pristine TiN(100), reaction benzaldehyde → C7H6O* (in which its C bonds to the surface's N), lateral cell area: 1.16 nm²
functional: r²SCAN+rVV10
bond distance of the new C-N bond in the final state: 1.52 angstrom